[r2SCAN+U] MgMnCr4O8 (F-43m): formation energy = -2.48 eV/atom
[optB86b-vdW] Ir5La (P6/mmm, #191): formation energy = -0.26 eV/atom
[DFT (r2SCAN)] CeZnGe (P63/mmc): formation energy = -0.74 eV/atom
[DFT (r2SCAN)] Ge2Mo (P6_222, #180): formation energy = -0.05 eV/atom
[r2SCANh] Mg3ZnSe4 (Pmn21): formation energy = -1.35 eV/atom
[DFT (r2SCAN)] Ti3Ni4Al2 (I4/mmm): formation energy = -0.47 eV/atom
[HSEsol] InO6Y3 (R-3, #148): formation energy = -3.28 eV/atom
[DFT (r2SCAN)] C3NTi4 (R-3m, #166): formation energy = -1.25 eV/atom
[r2SCAN+U] Rb2VO3 (Cmcm): formation energy = -2.25 eV/atom
[r2SCAN+U] MoO6Sc3 (R-3, #148): formation energy = -3.42 eV/atom
[r2SCAN+U] Li4O12V7 (C2/m, #12): formation energy = -2.44 eV/atom
[r2SCAN+rVV10] InO19Ta7 (P-6c2, #188): formation energy = -3.00 eV/atom
[DFT (r2SCAN)] Cu2O5Sr2 (Pbam, #55): formation energy = -1.77 eV/atom
[DFT (r2SCAN)] ScZr4N4 (I4/m): formation energy = -1.79 eV/atom
[DFT (r2SCAN)] B4MoSc (Pmma, #51): formation energy = -0.70 eV/atom
[r2SCAN+rVV10] CsHgI3 (Pmma, #51): formation energy = -0.91 eV/atom
[r2SCAN+rVV10] Sr3DyRhO6 (R-3c): formation energy = -2.90 eV/atom
[DFT (r2SCAN)] MoSi2-type Al2Os: formation energy = -0.63 eV/atom
[DFT (r2SCAN)] Tl3BiTe (P21/m): formation energy = -0.20 eV/atom
[DFT (r2SCAN)] BiGdTe3 (R3m, #160): formation energy = -0.94 eV/atom
[vdW-DF-cx] Ca7Sb3O2 (Cmmm): formation energy = -1.68 eV/atom
[DFT (r2SCAN)] BeSe4Zn3 (P-43m, #215): formation energy = -0.86 eV/atom
[DFT (r2SCAN)] CuHfSn (P6_3mc, #186): formation energy = -0.29 eV/atom
[DFT (r2SCAN)] Rh6SiTb2 (Fm-3m, #225): formation energy = -0.82 eV/atom
[r2SCAN+rVV10] BiCa2LaO6 (Pc, #7), NM calculation: formation energy = -2.66 eV/atom
[HSE06+D3] RbAu(SO4)2 (P-1): formation energy = -1.28 eV/atom
[r2SCAN+rVV10] Rh2Sb2Sr (P4/nmm, #129): formation energy = -0.78 eV/atom
[DFT (r2SCAN)] Ge2OSc2Y2 (I4/mmm, #139): formation energy = -1.65 eV/atom
[DFT (r2SCAN)] Pb2Ti3O8 (C2/m): formation energy = -2.70 eV/atom
[r2SCAN+rVV10] O12Te3W (P-1, #2): formation energy = -1.35 eV/atom
[DFT (r2SCAN)] HfPd6Ti (P6_3/mmc, #194): formation energy = -0.76 eV/atom
[DFT (r2SCAN)] LiLa2Ni4Ge3 (P-4m2): formation energy = -0.60 eV/atom